DFT results

Task: estimate the HSE06 on r2SCAN+rVV10 geometries result for Sc-substituted AlN in the layered hexagonal phase, kept flat, with Sc at 8.33% cation-site occupancy (clamped to the wurtzite phase's (0001) plane at 0% biaxial strain, one quasi-random Al44Sc4N48 cell) (remark: not checked against measurements).
Answer: highest filled level relative to the wurtzite film's (aligned at the anions) 1.54 eV and lowest empty level relative to the wurtzite film's (aligned at the anions) -0.09 eV

Q: What does HSE06 on r2SCAN+rVV10 geometries give for B-substituted Al0.67Sc0.33N in the layered hexagonal phase, kept flat, with B at 16.7% cation-site occupancy (clamped to the wurtzite phase's (0001) plane at +1% biaxial strain, one quasi-random Al24Sc16B8N48 cell) (remark: not checked against measurements)?
A: The highest filled level relative to the wurtzite film's (aligned at the anions) is 0.41 eV and the lowest empty level relative to the wurtzite film's (aligned at the anions) is -0.02 eV.